Simulation summary

| compound | case | functional | remark | Al–C nearest-neighbour bond length for charge +3 [Å] | Al–C nearest-neighbour bond length for charge +2 [Å] | Al–C nearest-neighbour bond length for charge +1 [Å] |
|---|---|---|---|---|---|---|
| 4H-SiC | Al interstitial | HSE06 hybrid DFT | this charge state isn't settled | 1.88 | 1.88 | 1.83 |